Calculated properties

Calculations on the reaction O-WF5* + Me2NNH2 → O-WF4(NHNMe2)* + HF (co-reactant's ligand exchange; following O-H* + WF6 → O-WF5* + HF; the grafted W is bonded to one O of the surface) on α-cristobalite SiO2(101) with a single-silanol surface concentration of 4.9 × 10¹⁴ cm⁻² (1.63 nm² cell) with transition-state theory on HSE06-D3(BJ)//r²SCAN+rVV10 (remark: r2SCAN+rVV10 missed its lab check on barriers) yield a log10 of the rate constant (s⁻¹) for reaction from the adsorbed state at 100 °C of -3.3, a log10 of the rate constant (s⁻¹) for reaction from the adsorbed state at 200 °C of -0.4, a log10 of the rate constant (s⁻¹) for reaction from the adsorbed state at 300 °C of 1.5 and a log10 of the rate constant (s⁻¹) for reaction from the adsorbed state at 400 °C of 2.8.